DFT results

## SnMo4Tc2Se8 (#2)
r²SCAN+rVV10 results
shear modulus: 40 GPa
Young's modulus: 102 GPa

## MgBe2S3 (#9)
r²SCAN+rVV10 results
shear modulus: 42 GPa
Young's modulus: 106 GPa

## Na7Ca2Pd (P4/mmm)
r²SCAN results
shear modulus: 6 GPa
Young's modulus: 16 GPa

## AgCuSb2S4 (#11)
r²SCAN results
shear modulus: 21 GPa
Young's modulus: 53 GPa